Simulation summary

Within r2SCAN+rVV10//rev-vdW-DF2, the dissociation step *CF2C(O)O → *CF2 + *CO2 on the (100) facet of Rh (remark: the same calculation in rev-vdW-DF2 missed its lab check) is found to have an E_TS − E_IS, with the adsorbed reactant as initial state of 0.91 eV. the reaction Ru(acac)2(CO)2* → Ru(acac)2(CO)* + CO* on Ru(0001) precovered with 12.6 Si per nm² (1.59 nm² cell, acac: acetylacetonate) was studied in RPBE//rev-vdW-DF2 (remark: the surface itself rearranges; an adsorbed state may be short-lived; the layer has a lower arrangement that the search missed; the search may have missed a lower arrangement of the layer; DFT didn't follow the whole path; the reactant is unbound in this method, so this means little), where its E_TS − E_IS, with the adsorbed reactant as initial state equals 1.54 eV. Within RPBE//rev-vdW-DF2, *CH3CH(CH3)NCH → *CH3C(CH3)NCH + *H on NiAl(100) (Al-terminated) is found to have an E_TS − E_IS, with the adsorbed reactant as initial state of 1.08 eV. Within optB88-vdW//rev-vdW-DF2, the reaction IrCp(CO)2* → Ir(cyclo[CCHCHCHCH])(CO)2* + H* on Ir(111) (remark: the same calculation in rev-vdW-DF2 missed its lab check; an adsorbate's ring lies on the surface, and has nearly left its metal) is found to have an E_TS − E_IS, with the adsorbed reactant as initial state of 0.80 eV. Within optB88-vdW//rev-vdW-DF2, the reaction Mo(CH2CHCH2)Cp(CO)2* → Mo(CH2CHCH2)(CO)2* + (Cp)* on Mo(110) precovered with 4.6 O per nm² (surface cell area 1.75 nm²) (remark: the same calculation in rev-vdW-DF2 missed its lab check on clean surfaces' barriers; the barrier may be too high, as the path starts above the reactants' lowest state; DFT didn't follow the whole path) is found to have an E_TS − E_IS, with the adsorbed reactant as initial state of 2.23 eV. the reaction Ru(chd)(CO)3* → Ru(CO)3* + chd* on Al-terminated RuAl(100) precovered with 1.2 chd per nm² (1.61 nm² cell, chd: 1,3-cyclohexadiene) was studied in rev-vdW-DF2 (remark: this method missed its lab check on clean surfaces' barriers; a lower path may have been missed; DFT didn't follow the whole path), where its E_TS − E_IS, with the adsorbed reactant as initial state equals 0.66 eV.